We ran r2SCAN+rVV10 on a ZrSSe (Se-Zr-S from the bottom) on SnSe<sub>2</sub> bilayer sliding from AbC AcB to AbC BaC stacking (sites labeled bottom to top, uppercase for anions and lowercase for cations, strained to the same lattice parameter) (remark: not checked against measurements) and found that its lattice parameter is 3.773 Å, its biaxial strain ε applied to the SnSe<sub>2</sub> layer is -1.11 %, its biaxial strain of the ZrSSe (Se-Zr-S from the bottom) layer is 1.07 %, its magnitude of the electrostatic potential step across a lone ZrSSe layer on this lattice is 0.092 V, its change in the vacuum-to-vacuum electric potential difference, top minus bottom is -111.4 mV and its switchable 2D polarization (half the absolute change in out-of-plane dipole moment per unit area) is 0.493 pC/m.

We ran rev-vdW-DF2 on a bilayer of GaSe-type GaInS2 (S-Ga-In-S from the bottom) on GaSe sliding from AbbA BaaB to AbbA CbbC stacking (sites labeled bottom to top, uppercase for anions and lowercase for cations, strained to the same lattice parameter) (remark: not checked against measurements) and found that its lattice parameter is 3.759 Å, its change in the vacuum-to-vacuum electric potential difference, top minus bottom is 3.8 mV and its switchable 2D polarization (half the absolute change in out-of-plane dipole moment per unit area) is 0.017 pC/m.

When a bilayer of GaSe-type GaInS2 (S-Ga-In-S from the bottom) on PtSe2 sliding from AbC AccA to AbC BaaB stacking (sites labeled bottom to top, uppercase for anions and lowercase for cations, strained to the same lattice parameter) is calculated with r2SCAN+rVV10 (remark: not checked against measurements), the lattice parameter is 3.698 Å, the biaxial strain ε applied to the PtSe<sub>2</sub> layer is 0.30 %, the biaxial strain of the GaSe-type GaInS2 (S-Ga-In-S from the bottom) layer is -0.31 %, the magnitude of the electrostatic potential step across a lone GaSe-type GaInS2 layer on this lattice is 0.418 V, the change in the vacuum-to-vacuum electric potential difference, top minus bottom is -81.4 mV and the switchable 2D polarization (half the absolute change in out-of-plane dipole moment per unit area) is 0.360 pC/m.

We ran DFT (LDA) on an antiparallel MgCl<sub>2</sub> bilayer undergoing an interlayer translation from the AbC AcB to the AbC BaC registry (sites labeled bottom to top, uppercase for anions and lowercase for cations) (remark: not checked against measurements) and found that its lattice constant set equal to that of the freestanding monolayer is 3.560 Å, its change in the vacuum-to-vacuum electric potential difference, top minus bottom is 20.9 mV, its switchable 2D polarization (half the absolute change in out-of-plane dipole moment per unit area) is 0.093 pC/m, its barrier height along the sliding path is 8.83 meV per unit cell, its energy barrier per unit area for interlayer sliding is 0.804 meV Å⁻² and its ideal interlayer shear strength is 202 MPa.

When a bilayer of GaSe-type In2SSe (S-In-In-Se from the bottom) sliding from AbbA BaaB to AbbA CbbC stacking (sites labeled bottom to top, uppercase for anions and lowercase for cations) is calculated with DFT (LDA) (remark: not checked against measurements), the lattice constant set equal to that of the freestanding monolayer is 3.877 Å, the change in the vacuum-to-vacuum electric potential difference, top minus bottom is 8.5 mV, the switchable 2D polarization (half the absolute change in out-of-plane dipole moment per unit area) is 0.038 pC/m, the sliding energy barrier out of the AbbA CbbC stacking is 21.96 meV per unit cell, the sliding barrier per area (out of AbbA CbbC stacking) is 1.687 meV/Å² and the interlayer sliding barrier for sliding away from AbbA BaaB stacking is 17.53 meV per unit cell.

When a 4-layer GaS stack in AbbA BccB CaaC AccA stacking order (sites labeled bottom to top, uppercase for anions and lowercase for cations) is calculated with r2SCAN+rVV10, the lattice constant set equal to that of the freestanding monolayer is 3.576 Å.